| Compound | System | Theory | Remark | Result |
|---|---|---|---|---|
| Hf-doped wurtzite AlN with Hf on 6.25% of cation sites and charge-compensating vacancies on 2.08% of cation sites | (0001) film at +1% biaxial strain, one quasi-random Al44Hf3N48 cell, single domain | LDA | the same calculation in r2SCAN+rVV10 missed its lab check | effective d<sub>33</sub> of a film clamped by its substrate, along the film normal 7.70 pm/V |
| one In atom filling a single Si vacancy 0.6 Å beneath the Co/Si-terminated (100) facet of CoSi | In relaxes off the site | rev-vdW-DF2 | this method missed its lab check on pure metals | seg. energy (ref. like site at depth 4.4 Å, negative favors this site) -1.45 eV |
| rock-salt Al<sub>0.67</sub>Sc<sub>0.33</sub>N with 6.25% Hf substitution and 2.08% compensating cation vacancies (both per cation site) | stress-free, one quasi-random Al28Sc16Hf3N48 cell | HSE06 on r2SCAN+rVV10 geometries | the same calculation in r2SCAN+rVV10 missed its lab check | energy referenced to the wurtzite polymorph 64.6 meV per formula unit |
| the aqueous cleavage of the Ge-O bond of Ge(OH)3-OGeH3 (a cluster model of GeO2) by HCl | 3 further explicit waters, etchant at 1 mol/L, its parts already together, associative path | ωB97M-V/C-PCM//B3LYP-D4 | this method missed its lab check; the change with temperature is unreliable | log10 k (Eyring, per bond, k in s⁻¹, 80 °C, 1 M preassociated etchant) 7.8 |